At the DFT-LDA level, Hf2SiC (space group P63/mmc) (on the lattice of Hf2SiN) shows a DOS within ~0.2 eV of E_F of 0.278 states/eV per atom.